Computed values

| Formula | Case | Method | Remark | Result |
|---|---|---|---|---|
| bare Mo(110) | C atom (bonded to 2 H, C and P) of intact adsorbed BuPO3H2, coverage 0.65 per nm² | r2SCAN+rVV10 | - | C-H bond distance 1.09 angstrom; C-C bond distance 1.54 angstrom; C-P bond distance 1.77 angstrom; Δz above the uppermost heavy atom of the adsorbate-free surface 4.5 angstrom |
| beta-Ga2O3 (010) (clean surface) | C atom (in C2H5; bonded to 2 H and C, and to Ga of the surface) of reacted ZnEt2 (split into C2H5Zn (on Ga and O) and C2H5 (on Ga)), adsorption density 0.73 nm⁻² | r2SCAN+rVV10 | the surface is metastable, as it has a lower form; other products may be lower | C-H bond distance 1.09 angstrom; C-C bond distance 1.54 angstrom; C–Ga bond length to the surface 1.96 angstrom; Δz above the uppermost heavy atom of the adsorbate-free surface 1.7 angstrom |
| bare amorphous Al2O3 | C atom (bonded to 2 H, C and Zn) of intact adsorbed ZnEt2, coverage 0.90 per nm² | r2SCAN+rVV10 | one small patch, and a learned potential made the glass; at best metastable, as a reacted form is lower; a bond of the surface opens | C-H bond distance 1.10 angstrom; C-C bond distance 1.53 angstrom; C-Zn bond distance 1.98 angstrom; Δz above the uppermost heavy atom of the adsorbate-free surface 1.6 angstrom |
| clean (-111)-oriented monoclinic HfO2 surface | C atom (in C3H5O2; bonded to 3 H and C) of reacted EtCOOH (split into C3H5O2 (on Hf) and H (on O)), adsorption density 0.76 nm⁻² | r2SCAN+rVV10 | other products may be lower | C-H bond distance 1.09 angstrom; C-C bond distance 1.52 angstrom; Δz above the uppermost heavy atom of the adsorbate-free surface 2.8 angstrom |
| beta-Si3N4 (0001) (clean surface) | C atom (in C8H21N2Si; bonded to 2 H, C and N; one of 4 alike) of reacted SiH2(NEt2)2 (split into C8H21N2Si (on N and Si) and H (on Si)), adsorption density 0.67 nm⁻² | r2SCAN+rVV10 | the surface is metastable, as it has a lower form; other products may be lower | C-H bond distance 1.09 angstrom; C-C bond distance 1.52 angstrom; C-N bond distance 1.52 angstrom; Δz above the uppermost heavy atom of the adsorbate-free surface 2.1 angstrom |
| bare Cu(111) | C atom (bonded to H, O and 2 C; C-O 1.42 Å, C-C 1.52 Å) of intact adsorbed Ti(OiPr)4, coverage 0.67 per nm² | r2SCAN+rVV10 | - | C-H bond distance 1.10 angstrom; Δz above the uppermost heavy atom of the adsorbate-free surface 6.1 angstrom |
| Ir(111) surface with a 1/4 ML (2×2) oxygen overlayer in fcc hollow sites | C atom (bonded to 3 H and Si; one of 2 alike) of intact adsorbed SiMe2Cl2, adsorption density 0.98 nm⁻² | r2SCAN+rVV10 | at best metastable, as a reacted form is lower | C-H bond distance 1.09 angstrom; C-Si bond distance 1.84 angstrom; Δz above the uppermost heavy atom of the adsorbate-free surface 2.7 angstrom |
| TiN(100) (clean surface) | C atom (bonded to 2 H, C and Si) of intact adsorbed Si(nPr)(OMe)3, adsorption density 0.56 nm⁻² | r2SCAN+rVV10 | - | C-H bond distance 1.09 angstrom; C-C bond distance 1.54 angstrom; C-Si bond distance 1.90 angstrom; Δz above the uppermost heavy atom of the adsorbate-free surface 3.5 angstrom |